DFT results

According to HSE06 hybrid DFT, a (110)-cut slab of CuRuZn₂ (roughly 8 Å in thickness, outermost Cu sites occupied by Ag) has a density of states within about 0.2 eV of the Fermi level of 0.220 states/eV per atom.

According to GGA-PBEsol, the (100) surface of Ir7Rh3 [C2/m] (13.5 Å film) has a density of states within about 0.2 eV of the Fermi level of 1.203 states/eV per atom.

According to HSE06 hybrid DFT, the (112̄0) facet of trigonal BiNiTe [P3m1] (12.0 Å slab) has a density of states within about 0.2 eV of the Fermi level of 0.266 states/eV per atom.

According to HSE12, the (110) facet of tetragonal AuHfPt₂ [P4/mmm] (12.2 Å slab) has a density of states within about 0.2 eV of the Fermi level of 0.261 states/eV per atom.

At the DFT-LDA level, the (100) facet of tetragonal Ni₂Sb₂Y [P4/nmm] (8.7 Å slab) shows a density of states within about 0.2 eV of the Fermi level of 0.598 states/eV per atom.

At the r2SCAN meta-GGA level, the (101) facet of tetragonal CoSc₄ [I4/m] (5.9 Å slab) shows a density of states within about 0.2 eV of the Fermi level of 1.216 states/eV per atom.

According to GAM, BaInP [P4/nmm] has a density of states within about 0.2 eV of the Fermi level of 0.226 states/eV per atom.

According to GGA-PBEsol, the (010) facet of monoclinic In₂La₂Pd [C2/m] (8.0 Å slab) has a density of states within about 0.2 eV of the Fermi level of 0.875 states/eV per atom.

According to GGA-PBEsol, a (001)-cut slab of AgAuIn (~9 Å thick) has a density of states within about 0.2 eV of the Fermi level of 0.300 states/eV per atom.

According to HSE06 hybrid DFT, the (001) facet of orthorhombic Ge₂LaNi [Pnma] (10.5 Å slab) has a density of states within about 0.2 eV of the Fermi level of 0.446 states/eV per atom.

According to HSE06 hybrid DFT, BaPt2CuGa4 [R-3m] has a density of states within about 0.2 eV of the Fermi level of 0.352 states/eV per atom.

At the BEEF-vdW level, RuNi3Cu2 [P3m1] shows a density of states within about 0.2 eV of the Fermi level of 1.202 states/eV per atom, a spin polarisation near the Fermi level of -37.30 % and a largest spin moment on one atom of 0.592 μB.

At the r2SCAN meta-GGA level, the (010) facet of monoclinic As₅PSc₆ [C2/m] (11.4 Å slab) shows a density of states within about 0.2 eV of the Fermi level of 0.198 states/eV per atom.

At the AM05 level, the (101) facet of tetragonal Ge₂NiTi [P4/nmm] (10.1 Å slab) shows a density of states within about 0.2 eV of the Fermi level of 0.675 states/eV per atom.

According to HISS, tetragonal C₂CrTa [P4/mmm] has a density of states within about 0.2 eV of the Fermi level of 0.107 states/eV per atom, a spin polarisation near the Fermi level of 4.12 % and a largest spin moment on one atom of 2.573 μB.

At the HSE06 hybrid DFT level, tetragonal CuPY [I4₁md] shows a density of states within about 0.2 eV of the Fermi level of 0.339 states/eV per atom.

At the r2SCAN meta-GGA level, the (11-20) surface of Au3Ag2Sn3 [P63/mcm] (8.2 Å film) (remark: doubtful: the cells may differ in a second way, such as a distortion that only some of them made, so their differences needn't come from the stated change) shows a density of states within about 0.2 eV of the Fermi level of 0.320 states/eV per atom.

According to HSE06 hybrid DFT, the (110) facet of tetragonal CoSc₃Zn₂ [P4/mmm] (4.5 Å slab) has a density of states within about 0.2 eV of the Fermi level of 0.515 states/eV per atom, a spin polarisation near the Fermi level of -34.32 % and a largest spin moment on one atom of 1.637 μB.

At the GGA-PBEsol level, a (110)-cut slab of Ir₈V (~11 Å thick ({100} of the parent cubic lattice), outermost Ir replaced by Rh) shows a density of states within about 0.2 eV of the Fermi level of 1.159 states/eV per atom.

According to vdW-DF2, orthorhombic CoLaSr [Cmcm] (remark: doubtful: it relaxed to a cell whose proportions differ from the given one's by over 8%) has a density of states within about 0.2 eV of the Fermi level of 1.204 states/eV per atom.

At the r2SCAN+D3(BJ)-ATM level, the (110) surface of Pd5Ag4Zn [P4/mmm] (6.0 Å film) shows a density of states within about 0.2 eV of the Fermi level of 0.526 states/eV per atom.

According to BEEF-vdW, the (100) facet of triclinic As₂Pd₈Sn [P1̄] (4.5 Å slab) has a density of states within about 0.2 eV of the Fermi level of 0.404 states/eV per atom.

According to HSE06 hybrid DFT, the (110) surface of Zr2AgIn [P4/mmm] (8.8 Å film) (remark: doubtful) has a density of states within about 0.2 eV of the Fermi level of 0.924 states/eV per atom.

At the vdW-DF-C09 level, the (100) facet of tetragonal KMnTe₂ [I4̄m2] (10.7 Å slab) shows a density of states within about 0.2 eV of the Fermi level of 0.405 states/eV per atom, a spin polarisation near the Fermi level of 61.45 % and a largest spin moment on one atom of 4.067 μB.